First-principles data

At the HSE06 level, trigonal ordered AlSb0.5As0.5 (No. 156) shows a theoretical electronic band gap of 0.97 eV.

At the GGA-PBE level, trigonal Zn2NiO3 (No. 164) (-3% biaxial strain in the (0001) plane) shows a theoretical electronic band gap of 0.70 eV.

At the HSE03 level, rhombohedral ordered AlTe0.5Se0.5 (No. 160) shows a theoretical electronic band gap of 1.43 eV.

According to GGA-PBEsol, orthorhombic LiCuO (No. 67) has a theoretical electronic band gap of 1.02 eV.

At the r2SCAN+SOC level, orthorhombic TiMo2ReS8 (No. 25) shows a theoretical electronic band gap of 0.00 eV.

According to r²SCAN, tetragonal Hf2GeTiO8 (No. 111) has a theoretical electronic band gap of 3.28 eV.

Experiment gives SnO2 (P42/mnm) a band gap of 3.62 eV (300 K). According to HSEsol, anatase-type SnO2 (No. 141) has a theoretical electronic band gap of 3.13 eV.

According to GGA-PBEsol, tetragonal ZrSi2N4 (No. 122) (on the lattice of GeSi2N4) has a theoretical electronic band gap of 2.19 eV.